Si2SnGe [P21/m] by DFT (PBE) (remark: doubtful: it includes the strain energy of another functional's geometry) -> alloy formation enthalpy from the R$\bar{3}$m parent compounds SiSn and SiGe 21.41 meV atom⁻¹